Q: What does PBEsol give for Ba2SrCa7Mg2 (space group I4mm)?
A: The DOS near EF (about ±0.4 eV) is 1.267 states/eV per atom.

Task: estimate the TASK result for orthorhombic InGa5PBi5 (space group Pmm2, No. 25).
Answer: DOS near EF (about ±0.4 eV) 0.059 states/eV per atom

Q: What does LDA give for tetragonal CdTlCl (space group P4/nmm, No. 129)?
A: The DOS near EF (about ±0.4 eV) is 0.117 states/eV per atom.

Task: estimate the r2SCAN result for monoclinic Mg3HfZr5 (space group Cm, No. 8).
Answer: DOS near EF (about ±0.4 eV) 0.711 states/eV per atom, G_VRH 45.87 GPa, Young's modulus E in the Hill approximation 113.8 GPa, highest zone-center phonon frequency of the computed cell 245.3 cm⁻¹, excess enthalpy over a mechanical mixture of R-3m MgZr2 and R-3m MgHf2 1.152 meV atom⁻¹ and ν (Hill average) 0.241

Task: estimate the r2SCAN result for Mn3CoRu5Bi3 (space group Imm2).
Answer: DOS near EF (about ±0.4 eV) 0.492 states/eV per atom, spin polarization ratio near the Fermi energy 65.44 %, highest zone-center phonon frequency of the computed cell 220.5 cm⁻¹, largest on-site spin moment 3.909 Bohr magnetons and excess enthalpy over a mechanical mixture of Fm-3m MnRu2Bi and Fm-3m MnCo2Bi 0.569 meV atom⁻¹

Q: What does mTASK give for trigonal Sn2CrMoS8 (space group P3m1, No. 156) (remark: not the ground state)?
A: The DOS near EF (about ±0.4 eV) is 0.151 states/eV per atom, the spin polarization ratio near the Fermi energy is 68.95 % and the largest on-site spin moment is 3.237 Bohr magnetons.

Q: What does rVV10 give for Ba2La2AsP (space group Imma)?
A: The DOS near EF (about ±0.4 eV) is 1.028 states/eV per atom.

Task: estimate the revTPSS result for In2Al4N5P (space group P3m1).
Answer: DOS near EF (about ±0.4 eV) 0.058 states/eV per atom

Task: estimate the r2SCAN result for NbSn2PtSe8 (space group P2/m).
Answer: DOS near EF (about ±0.4 eV) 0.298 states/eV per atom

Task: estimate the HSE06 result for orthorhombic RuGe (space group Pnma, No. 62).
Answer: DOS near EF (about ±0.4 eV) 0.493 states/eV per atom and highest zone-center phonon frequency of the computed cell 287.0 cm⁻¹

Task: estimate the HSE06 result for tetragonal YFeC (space group P4/nmm, No. 129).
Answer: DOS near EF (about ±0.4 eV) 0.422 states/eV per atom

Measurements on unstrained MnPd (CuAuI type, P4/mmm) find an ordered moment of 4.4 μB (for Mn, 298 K, neutron diffraction).
Q: What does r2SCAN give for L10 MnPd ((001)-plane biaxial strain: +0.5%)?
A: The DOS near EF (about ±0.4 eV) is 0.320 states/eV per atom, the highest zone-center phonon frequency of the computed cell is 211.9 cm⁻¹, the largest on-site spin moment is 4.253 Bohr magnetons, the E_strain is 0.269 meV atom⁻¹ and the avg. in-plane stress (+ = tension) is 0.524 GPa.

Task: estimate the HSE06 result for fluorite-type PtAl2 (remark: doubtful).
Answer: DOS near EF (about ±0.4 eV) 0.279 states/eV per atom

Q: What does LDA give for SnGe13 (space group I-4m2)?
A: The DOS near EF (about ±0.4 eV) is 0.055 states/eV per atom.

Task: estimate the PBEsol result for hexagonal TaHf2AlB8 (space group P6/mmm, No. 191) (in the TaNb2AlB8 lattice).
Answer: DOS near EF (about ±0.4 eV) 0.167 states/eV per atom

Q: What does PBEsol give for orthorhombic Ba2PdCuP2 (space group Amm2, No. 38) (remark: doubtful)?
A: The DOS near EF (about ±0.4 eV) is 0.336 states/eV per atom.